{"formula": "Mn-Co-Ni-Al compound Mn8Co3NiAl4", "sg": "P-43m, #215", "xc": "PBEsol+DMFT", "largest lasting moment of a d shell in the paramagnet [μB]": 2.435, "largest instantaneous moment of a d shell [μB]": 2.890}